Calculated properties

a Si dangling bond (backed by three N) with added S near the interface of SiO2 on Si3N4, 6.8 Å into the amorphous Si3N4 from interface 1 by HSE06 (remark: one site in one model; one charge is only metastable; the glass itself may hold the carrier; a lower structure may be missing; the passivant also bonds to other atoms; its rebonding leaves an atom further out short of a bond; this method missed its lab check) -> transition level above valence band of amorphous Si3N4 (+2/+1) -0.25 eV
interstitial H near the interface of amorphous Al2O3 on amorphous Si3N4, 2.4 Å into the amorphous Si3N4 from interface 2, bonded to 1 N at charge +1, bonded to 1 Si at charge -1 by TASK (remark: one site in one model; one charge is only metastable; not converged with the cell's size; the same calculation in HSE06 missed its lab check) -> transition level above valence band of amorphous Si3N4 (0/-1) -0.09 eV